First-principles data

With PBEsol, we obtain for GeSiO4 [Cmmm] a shear modulus (Hill average) of 166.5 GPa and a Young's modulus (Hill average) of 412.2 GPa.

With LDA, we obtain for Na₆SbBi [P6̄m2, no. 187] a shear modulus (Hill average) of 13.19 GPa, a Young's modulus (Hill average) of 32.93 GPa, an elastic constant C11 of 45.49 GPa, an elastic constant C12 of 16.95 GPa and an elastic constant C13 of 4.76 GPa.

With r2SCAN+rVV10, we obtain for Cd₂AsI [P3m1, no. 156] a shear modulus (Hill average) of 8.49 GPa, a Young's modulus (Hill average) of 23.24 GPa, an elastic constant C11 of 63.56 GPa, an elastic constant C12 of 36.93 GPa and an elastic constant C13 of 11.14 GPa.

Calculations on FePtNi₆ intermetallic [P4/mmm, no. 123] with EAM (force field) yield a shear modulus (Hill average) of 71.00 GPa, a Young's modulus (Hill average) of 188.9 GPa, an elastic constant C11 of 241.6 GPa, an elastic constant C12 of 158.5 GPa, an elastic constant C13 of 163.7 GPa and an elastic constant C33 of 218.6 GPa.

With PET-MAD-S 1.6 (machine-learned potential), we obtain for WSi₃C₄ [P3m1, no. 156] a shear modulus (Hill average) of 135.4 GPa, a Young's modulus (Hill average) of 338.1 GPa, an elastic constant C11 of 429.1 GPa, an elastic constant C12 of 131.2 GPa, an elastic constant C13 of 99.94 GPa and an elastic constant C33 of 495.3 GPa.

Calculations on AlCu2GaO4 [P-3m1] with MACE-MPA-0 (machine-learned potential) yield a shear modulus (Hill average) of 64.24 GPa, a Young's modulus (Hill average) of 168.8 GPa, an elastic constant C11 of 232.9 GPa, an elastic constant C12 of 79.46 GPa, an elastic constant C13 of 86.83 GPa and an elastic constant C33 of 445.0 GPa.

With PET-MAD-S 1.6 (machine-learned potential), we obtain for Hg5STe4 [I4/mmm] a shear modulus (Hill average) of 18.53 GPa, a Young's modulus (Hill average) of 49.47 GPa, an elastic constant C11 of 77.74 GPa, an elastic constant C12 of 37.12 GPa, an elastic constant C13 of 37.78 GPa and an elastic constant C33 of 69.85 GPa.

Calculations on Zn4Se3Te [Pmm2] with LDA yield a shear modulus (Hill average) of 29.80 GPa, a Young's modulus (Hill average) of 77.79 GPa, a Poisson's ratio (Hill average) of 0.305, a longitudinal speed of sound in a polycrystal of 4.350 km/s and a transverse speed of sound in a polycrystal of 2.303 km/s.

With MACE-MPA-0 (machine-learned potential), we obtain for FePd (iron palladium) [R3̄m, no. 166] a shear modulus (Hill average) of 64.11 GPa, a Young's modulus (Hill average) of 170.1 GPa, an elastic constant C11 of 271.0 GPa, an elastic constant C12 of 120.7 GPa, an elastic constant C13 of 91.55 GPa and an elastic constant C33 of 323.3 GPa.

Calculations on Hf₃ZrTa₂N₆ (hafnium zirconium tantalum nitride) [C2, no. 5] with PET-OMAD-S (machine-learned potential) yield a shear modulus (Hill average) of 146.1 GPa, a Young's modulus (Hill average) of 370.3 GPa, a Poisson's ratio (Hill average) of 0.267, a longitudinal speed of sound in a polycrystal of 5.854 km/s, a transverse speed of sound in a polycrystal of 3.300 km/s and an elastic Debye temperature of 490.5 K.

With PET-OMat-S (machine-learned potential), we obtain for Zr3Si3N8 [R3] a shear modulus (Hill average) of 74.76 GPa, a Young's modulus (Hill average) of 191.7 GPa, an elastic constant C11 of 213.8 GPa, an elastic constant C12 of 85.48 GPa, an elastic constant C13 of 101.9 GPa and an elastic constant C33 of 350.5 GPa.

Calculations on TaNbRu₂ intermetallic [P4/mmm, no. 123] with PET-OMat-S (machine-learned potential) yield a shear modulus (Hill average) of 74.95 GPa, a Young's modulus (Hill average) of 202.4 GPa, an elastic constant C11 of 355.4 GPa, an elastic constant C12 of 148.8 GPa, an elastic constant C13 of 177.4 GPa and an elastic constant C33 of 310.8 GPa.

Calculations on NiCu₂ intermetallic [Fm3̄m, no. 225] with MACE-MPA-0 (machine-learned potential) yield a shear modulus (Hill average) of 6.54 GPa, a Young's modulus (Hill average) of 19.19 GPa, an elastic constant C11 of 106.8 GPa, an elastic constant C12 of 93.51 GPa, an elastic constant C44 of 6.49 GPa and a Poisson's ratio (Hill average) of 0.467.

With optB88-vdW, we obtain for cubic tin telluride a shear modulus (Hill average) of 25.88 GPa, a Young's modulus (Hill average) of 63.45 GPa, an elastic constant C11 of 112.2 GPa, an elastic constant C12 of 1.81 GPa and an elastic constant C44 of 14.73 GPa. Experimentally, SnTe (Fm-3m) has a shear modulus of 19.7 GPa (ultrasonic pulse echo), a Young's modulus of 51.2 GPa (ultrasonic pulse echo), a C11 of 109.3 GPa (cubic, 293 K), a C12 of 7.5 GPa (298 K) and a C44 of 11.72 GPa (298 K).

Calculations on Fe₆CoNi intermetallic [P4/mmm, no. 123] with EAM (force field) yield a shear modulus (Hill average) of 69.35 GPa, a Young's modulus (Hill average) of 183.1 GPa, an elastic constant C11 of 300.1 GPa, an elastic constant C12 of 63.67 GPa, an elastic constant C13 of 147.9 GPa and an elastic constant C33 of 206.2 GPa.

Calculations on Hg4SeSTe2 [P4/mmm] with PET-OMat-S (machine-learned potential) yield a shear modulus (Hill average) of 18.11 GPa, a Young's modulus (Hill average) of 48.54 GPa, an elastic constant C11 of 75.76 GPa, an elastic constant C12 of 35.84 GPa, an elastic constant C13 of 36.62 GPa and an elastic constant C33 of 85.87 GPa.

With revPBE, we obtain for MgSnN₂ (magnesium tin nitride) [P3m1, no. 156] (remark: doubtful) a shear modulus (Hill average) of 52.54 GPa, a Young's modulus (Hill average) of 134.8 GPa, an elastic constant C11 of 185.8 GPa, an elastic constant C12 of 79.28 GPa, an elastic constant C13 of 55.30 GPa and an elastic constant C33 of 182.3 GPa.

Calculations on Ta (tantalum) [Im3̄m, no. 229] with MACE-MPA-0 (machine-learned potential) yield a shear modulus (Hill average) of 34.27 GPa, a Young's modulus (Hill average) of 97.34 GPa, an elastic constant C11 of 240.6 GPa, an elastic constant C12 of 184.0 GPa, an elastic constant C44 of 38.95 GPa and a Poisson's ratio (Hill average) of 0.420. Experiment gives Ta (Im-3m) a shear modulus of 69.2 GPa (bcc), a Young's modulus of 185.7 GPa (bcc), a C11 of 260.2 GPa (bcc, 298 K), a C12 of 161 GPa (bcc, single crystal, 298 K), a C44 of 82.6 GPa (single crystal) and a Poisson's ratio of 0.34 (polycrystal, annealed, commercial purity).

Calculations on Pb₄SnSe₅ (lead tin selenide) [I4/mmm, no. 139] with PET-MAD-S 1.6 (machine-learned potential) yield a shear modulus (Hill average) of 22.76 GPa, a Young's modulus (Hill average) of 58.93 GPa, an elastic constant C11 of 77.20 GPa, an elastic constant C12 of 50.99 GPa, an elastic constant C13 of 15.21 GPa and an elastic constant C33 of 112.6 GPa.

Calculations on Al₃Ga₂BP₆ [P3m1, no. 156] with PET-OMAD-S (machine-learned potential) yield a shear modulus (Hill average) of 44.33 GPa, a Young's modulus (Hill average) of 113.6 GPa, an elastic constant C11 of 142.7 GPa, an elastic constant C12 of 60.62 GPa, an elastic constant C13 of 45.58 GPa and an elastic constant C33 of 194.7 GPa.

With PET-OMat-S (machine-learned potential), we obtain for Co₂WMoO₈ (cobalt tungsten molybdenum oxide) [P2, no. 3] a shear modulus (Hill average) of 58.22 GPa, a Young's modulus (Hill average) of 153.7 GPa, a Poisson's ratio (Hill average) of 0.320, a longitudinal speed of sound in a polycrystal of 5.846 km/s, a transverse speed of sound in a polycrystal of 3.007 km/s and an elastic Debye temperature of 446.8 K.

Calculations on Co₃Ni₂Si₁₀ (cobalt nickel silicide) [Immm, no. 71] with PET-OMat-S (machine-learned potential) yield a shear modulus (Hill average) of 54.80 GPa, a Young's modulus (Hill average) of 147.1 GPa, a Poisson's ratio (Hill average) of 0.342, a longitudinal speed of sound in a polycrystal of 6.801 km/s, a transverse speed of sound in a polycrystal of 3.334 km/s and an elastic Debye temperature of 475.2 K.

Calculations on MgHf₂O₅ (magnesium hafnium oxide) [Cmcm, no. 63] with MACE-MPA-0 (machine-learned potential) yield a shear modulus (Hill average) of 63.00 GPa, a Young's modulus (Hill average) of 163.3 GPa, a Poisson's ratio (Hill average) of 0.296, a longitudinal speed of sound in a polycrystal of 5.549 km/s, a transverse speed of sound in a polycrystal of 2.988 km/s and an elastic Debye temperature of 416.4 K.

Calculations on Sc3Y2N5 [I4/mmm] with PET-OMAD-S (machine-learned potential) yield a shear modulus (Hill average) of 143.2 GPa, a Young's modulus (Hill average) of 339.3 GPa, an elastic constant C11 of 377.4 GPa, an elastic constant C12 of 83.56 GPa, an elastic constant C13 of 77.70 GPa and an elastic constant C33 of 381.4 GPa.

Calculations on P₂WO₈ [Pnnm, no. 58] with PET-OMat-S (machine-learned potential) yield a shear modulus (Hill average) of 42.12 GPa, a Young's modulus (Hill average) of 111.0 GPa, a Poisson's ratio (Hill average) of 0.317, a longitudinal speed of sound in a polycrystal of 6.270 km/s, a transverse speed of sound in a polycrystal of 3.245 km/s and an elastic Debye temperature of 447.6 K.

Calculations on 4H-germanium [P6₃/mmc, no. 194] with PBEsol yield a shear modulus (Hill average) of 45.33 GPa, a Young's modulus (Hill average) of 110.3 GPa, an elastic constant C11 of 129.3 GPa, an elastic constant C12 of 35.41 GPa, an elastic constant C13 of 28.37 GPa and an elastic constant C33 of 142.2 GPa. Experimentally, Ge (Fd-3m) has a shear modulus of 54.8 GPa. Experimentally, Ge (cubic, Fd-3m) has a Young's modulus of 130.3 GPa (298 K).

Calculations on YSc₂InN₄ (yttrium scandium indium nitride) [I4/mmm, no. 139] with PET-MAD-S 1.6 (machine-learned potential) yield a shear modulus (Hill average) of 122.5 GPa, a Young's modulus (Hill average) of 299.9 GPa, an elastic constant C11 of 330.7 GPa, an elastic constant C12 of 92.59 GPa, an elastic constant C13 of 112.9 GPa and an elastic constant C33 of 336.5 GPa.

With PET-OMat-S (machine-learned potential), we obtain for PtPd₂NiSi₄ (platinum palladium nickel silicide) [Pm, no. 6] a shear modulus (Hill average) of 58.18 GPa and a Young's modulus (Hill average) of 154.9 GPa.

With vdW-DF-C09, we obtain for HfNF [F4̄3m, no. 216] a shear modulus (Hill average) of 52.62 GPa, a Young's modulus (Hill average) of 145.5 GPa, an elastic constant C11 of 450.1 GPa, an elastic constant C12 of 84.80 GPa and an elastic constant C44 of 14.76 GPa.

Calculations on Ba2Ag2PAs [P-6m2] with PBEsol yield a shear modulus (Hill average) of 34.19 GPa, a Young's modulus (Hill average) of 85.15 GPa, an elastic constant C11 of 121.1 GPa, an elastic constant C12 of 39.08 GPa, an elastic constant C13 of 31.57 GPa and an elastic constant C33 of 72.43 GPa.

With rigid-ion Morse (force field), we obtain for GeSn₃O₈ [P4̄m2, no. 115] a shear modulus (Hill average) of 69.50 GPa, a Young's modulus (Hill average) of 184.9 GPa, a Poisson's ratio (Hill average) of 0.330, a longitudinal speed of sound in a polycrystal of 6.669 km/s, a transverse speed of sound in a polycrystal of 3.357 km/s and an elastic Debye temperature of 483.0 K.

Calculations on Al3SbAs2 [P3m1] with MACE-MPA-0 (machine-learned potential) yield a shear modulus (Hill average) of 29.27 GPa, a Young's modulus (Hill average) of 76.67 GPa, an elastic constant C11 of 111.2 GPa, an elastic constant C12 of 45.44 GPa, an elastic constant C13 of 41.94 GPa and an elastic constant C33 of 123.8 GPa.